DFT results

[BLYP] Mg2SnGeO6 (R3): volume = 11.5 Å³/atom
[LDA] Mo4S7Te (R3m): formation energy = -0.95 eV/atom
[HISS] Cd1 S3 Sn1 (#62): computed smallest direct gap = 1.086 eV
[r2SCAN] Rh2Ni3 (I4/mmm) (remark: without LO-TO splitting): highest zone-center phonon = 265 cm-1
[rSCAN] Al2 S2 Se1 (#44): hole mass (harmonic mean over directions) = 0.816 m_e
[PBEsol] Hg6 S1 Se5 (#156): bulk modulus = 52 GPa
[HSE06] F1 O4 Sb2 Tl1 (#12): computed smallest direct gap = 2.102 eV
[HSE06] CaTiCu2Ge (I-4m2): density of states within about 0.2 eV of the Fermi level = 0.309 states/eV per atom, shear modulus (Hill average) = 39.83 GPa, Young's modulus (Hill average) = 103.1 GPa, elastic constant C11 = 126.9 GPa, elastic constant C12 = 75.00 GPa, elastic constant C13 = 57.85 GPa
[SCAN] Al3 Hf2 Mn1 Ti1 (#183) (remark: doubtful): density of states within about 0.4 eV of the Fermi level = 0.560 states/eV per atom, spin polarisation near the Fermi level = 31.00 %, largest spin moment on one atom = 3.300 μB
[PBEsol] O6 Pb1 Ru1 Sc2 (#146), +2% biaxial strain in the (0001) plane: volume = 12.7 Å³/atom
[PBEsol] LiPdH (P4/mmm): resistivity from phonons at 300 K (in the basal plane) = 7.456 μΩ cm, resistivity from phonons at 300 K (along c) = 6.594 μΩ cm, electron-phonon coupling constant λ = 0.262, electrons' mean free path at 300 K = 21.77 nm
[HSE06] Sr2AgAu3Al6 (P-6m2): bulk modulus = 81 GPa
[PBEsol] Ba1 Bi1 Sb2 (#12): formation energy = -0.48 eV/atom
[optB88-vdW] Br1 H1 Hg1 (#1): formation energy = -0.44 eV/atom
[r2SCAN+SOC] BaNi2P4 (Immm): density of states within about 0.2 eV of the Fermi level = 0.297 states/eV per atom
[revTPSS] ordered AlSe₀.₅S₀.₅ (#10): electron effective mass = 1.12 m_e
[optPBE-vdW] Au2 Sr1 Zn2 (#139): volume = 22.3 Å³/atom
[HSE06] Ta2Se3 (P21/m), +2.4% biaxial strain in the (100) plane: density of states within about 0.2 eV of the Fermi level = 0.270 states/eV per atom, energy relative to the unstrained cell = 10.34 meV/atom, mean in-plane stress, positive in tension = 3.452 GPa
[r2SCAN] Ge1 Hf1 Mg2 Se6 (#146): computed smallest direct gap = 0.396 eV
[WC] Au2 Mn1 (#139): density of states within about 0.2 eV of the Fermi level = 0.332 states/eV per atom, mean Fermi velocity = 7.891 10⁵ m/s, spin polarisation near the Fermi level = -4.20 %, largest spin moment on one atom = 3.929 μB [measured: ordered moment = 3.04 μB (tetragonal, for Mn, 290 K)]
[HSE06] Cu2 In1 La1 O4 (#10) (remark: doubtful: it includes the strain energy of another functional's geometry): energy of mixing from LaCuO2 and InCuO2 in the R-3m structure = 68.96 meV/atom
[PBEsol+D3(BJ)] ordered Mg₀.₂Zn₀.₈Se₀.₆Te₀.₄ (#8): computed smallest direct gap = 1.113 eV
[PET-OMat-S (machine-learned potential)] CsCl-type NiMn, -0.8% uniaxial strain along [110]: energy relative to the unstrained cell = 0.295 meV/atom, uniaxial stress, positive in tension = -0.887 GPa
[PBEsol] Ir1 Mn1 Rh1 Ta1 (#47): magnetic moment = 0.50 μB/atom
[r2SCAN] B2 Ru2 Tb1 (#139): lowest optical phonon at the zone centre (negative if imaginary) = 91.57 cm⁻¹
[r2SCAN] Ba2 S6 Sn1 Ti1 (#148): formation energy = -1.56 eV/atom
[PBEsol] As1 B2 Sb1 (#160), -3% uniaxial strain along [1-100]: energy relative to the unstrained cell = 11.14 meV/atom, uniaxial stress, positive in tension = -7.552 GPa
[BEEF-vdW] C1 N3 V1 W3 (#187): volume = 10.0 Å³/atom
[PBEsol] C5 Mo2 Si3 (#160): density of states within about 0.2 eV of the Fermi level = 0.367 states/eV per atom
[PBEsol] InHOSe (P21/m): volume = 16.8 Å³/atom
[r2SCAN] Al2 Rh1 Ru3 Ti2 (#123): resistivity from phonons at 300 K (in the basal plane) = 8.328 μΩ cm, resistivity from phonons at 300 K (along c) = 10.38 μΩ cm, electron-phonon coupling constant λ = 0.151, electrons' mean free path at 300 K = 20.54 nm
[vdW-DF-cx] indium arsenate (InAsO₄) (#141): hole mass (harmonic mean over directions) = 2.552 m_e